First-principles data

formula & symmetry & system & expt. & functional & result \\
\hline
CuHg2Cl2 & P-4m2 & - & - & optB86b-vdW & theoretical density 7.03 g/cm3; E_compound − E_competing phases 119 meV atom⁻¹; density of states at the Fermi level 0.61 per eV per atom \\
stannite Cu2CdSiTe4 & - & - & density 5.86 g/cm³ (stannite, 300 K, X-ray) & r2SCAN+rVV10 & theoretical density 5.86 g/cm3; E_compound − E_competing phases 6 meV atom⁻¹; cohesive energy (E_coh) 3.26 eV per atom \\
Ni2IrZnN & P4/mmm & - & - & DFT (r2SCAN) & theoretical density 11.37 g/cm3; cohesive energy (E_coh) 4.52 eV per atom; density of states at the Fermi level 0.64 per eV per atom \\
CsCl-type LuPd & - & - & - & DFT (r2SCAN) & theoretical density 11.65 g/cm3; cohesive energy (E_coh) 5.14 eV per atom; density of states at the Fermi level 0.539 per eV per atom \\
Rb4Na2(O2)3 & Immm & - & - & DFT (r2SCAN) & theoretical density 3.37 g/cm3; E_compound − E_competing phases 68 meV atom⁻¹; cohesive energy (E_coh) 2.93 eV per atom \\
ScCuSn & P6_3mc & - & - & hybrid DFT (HSE06) & theoretical density 6.56 g/cm3 \\
KLiHgS2 & P3m1 & - & - & DFT (r2SCAN) & theoretical density 4.39 g/cm3; E_compound − E_competing phases 15 meV atom⁻¹; cohesive energy (E_coh) 2.76 eV per atom \\
SrAg2 & P6/mmm & - & - & r2SCAN+rVV10 & theoretical density 6.48 g/cm3; cohesive energy (E_coh) 3.00 eV per atom; density of states at the Fermi level 0.352 per eV per atom \\
SrNiSi3 & I4mm & - & - & DFT (r2SCAN) & theoretical density 4.50 g/cm3; cohesive energy (E_coh) 4.54 eV per atom; density of states at the Fermi level 0.31 per eV per atom \\
Zr2TiBr6 & Cm & - & - & rev-vdW-DF2 & theoretical density 5.44 g/cm3; E_compound − E_competing phases 15 meV atom⁻¹ \\
Cd2SbI & Pna21 & - & - & r2SCAN+rVV10 & theoretical density 5.32 g/cm3; E_compound − E_competing phases 47 meV atom⁻¹; cohesive energy (E_coh) 2.00 eV per atom \\
Ti5ON4 & R-3m & - & - & DFT (r2SCAN) & theoretical density 5.41 g/cm3; E_compound − E_competing phases 29 meV atom⁻¹; cohesive energy (E_coh) 6.63 eV per atom; density of states at the Fermi level 0.48 per eV per atom \\
half-Heusler MgNiBi & - & - & - & DFT (r2SCAN) & theoretical density 8.14 g/cm3; E_compound − E_competing phases -22 meV atom⁻¹; cohesive energy (E_coh) 3.09 eV per atom; density of states at the Fermi level 0.48 per eV per atom \\
Ba2CdTeO6 & Fm-3m & - & - & DFT (r2SCAN) & theoretical density 6.91 g/cm3; E_compound − E_competing phases -67 meV atom⁻¹; cohesive energy (E_coh) 4.62 eV per atom \\
Hg3SbS4Cl & P6_3mc & - & - & DFT (r2SCAN) & theoretical density 6.26 g/cm3; E_compound − E_competing phases 20 meV atom⁻¹; cohesive energy (E_coh) 2.25 eV per atom \\
Lu3Ru3GeAs2 & P-62m & - & - & DFT (r2SCAN) & theoretical density 11.21 g/cm3; E_compound − E_competing phases -4 meV atom⁻¹; cohesive energy (E_coh) 5.63 eV per atom; density of states at the Fermi level 0.24 per eV per atom \\
AgBe2InTe4 & I-4 & - & - & DFT (r2SCAN) & theoretical density 5.64 g/cm3; E_compound − E_competing phases 27 meV atom⁻¹; cohesive energy (E_coh) 3.14 eV per atom \\
Zr5Ir3B & P6_3/mcm & - & - & DFT (r2SCAN) & theoretical density 10.87 g/cm3; E_compound − E_competing phases 144 meV atom⁻¹; cohesive energy (E_coh) 6.97 eV per atom; density of states at the Fermi level 1.01 per eV per atom \\
SrSnS2 & Pm & - & - & r2SCAN+rVV10 & theoretical density 4.46 g/cm3; E_compound − E_competing phases 17 meV atom⁻¹; cohesive energy (E_coh) 4.39 eV per atom \\
monoclinic barium magnesium disilicate & - & - & Ba2MgSi2O7 (phase not stated): density 4.26 g/cm³ (Eu-doped) & DFT (r2SCAN) & theoretical density 4.33 g/cm3; E_compound − E_competing phases -18 meV atom⁻¹; cohesive energy (E_coh) 6.14 eV per atom \\
InBi2Cl & R3m & - & - & DFT (r2SCAN) & theoretical density 6.76 g/cm3; E_compound − E_competing phases 74 meV atom⁻¹; cohesive energy (E_coh) 2.49 eV per atom \\
diiodine pentoxide & Pbcn & - & I2O5 (P21/c): density 4.98 g/cm³ (298 K) & r2SCAN+D4 & theoretical density 5.21 g/cm3; E_compound − E_competing phases 42 meV atom⁻¹ \\
Te2Se & P3m1 & - & - & optB86b-vdW & theoretical density 6.32 g/cm3; E_compound − E_competing phases 34 meV atom⁻¹ \\
BaPdP2 & Cmcm & - & - & r2SCAN+rVV10 & theoretical density 5.38 g/cm3; E_compound − E_competing phases -22 meV atom⁻¹; cohesive energy (E_coh) 4.43 eV per atom; density of states at the Fermi level 0.19 per eV per atom \\
dysprosium pyrogermanate & P2_1/c & - & - & DFT (r2SCAN) & theoretical density 7.21 g/cm3; E_compound − E_competing phases 64 meV atom⁻¹ \\
ZnCl2 & I-42d & no spin & ZnCl2 (phase not stated): cohesive energy 789.14 kJ/mol (enthalpy of atomisation at 298.15 K); ZnCl2 (α, I-42d): density 2.91 g/cm³ & DFT (r2SCAN) & theoretical density 2.92 g/cm3; cohesive energy (E_coh) 2.74 eV per atom \\
LiInHPO3 & C2 & - & - & r2SCAN+rVV10 & theoretical density 3.43 g/cm3; E_compound − E_competing phases 83 meV atom⁻¹; cohesive energy (E_coh) 4.44 eV per atom \\
PbSeF6 & R-3 & - & - & DFT (r2SCAN) & theoretical density 6.21 g/cm3; E_compound − E_competing phases 107 meV atom⁻¹; cohesive energy (E_coh) 3.32 eV per atom \\
La2Rh2Au & Cmmm & - & - & DFT (r2SCAN) & theoretical density 9.74 g/cm3; cohesive energy (E_coh) 5.23 eV per atom; density of states at the Fermi level 0.545 per eV per atom \\
LiBiO2 & Pmn21 & - & - & DFT (r2SCAN) & theoretical density 7.05 g/cm3; E_compound − E_competing phases 48 meV atom⁻¹; cohesive energy (E_coh) 3.94 eV per atom \\
Eu2Os3B5 & C2 & - & - & DFT (r2SCAN) & theoretical density 10.81 g/cm3; E_compound − E_competing phases -63 meV atom⁻¹; cohesive energy (E_coh) 6.44 eV per atom; density of states at the Fermi level 0.57 per eV per atom \\
BaSrNH & R-3m & - & - & r2SCAN+rVV10 & theoretical density 4.71 g/cm3; E_compound − E_competing phases 19 meV atom⁻¹; cohesive energy (E_coh) 3.58 eV per atom \\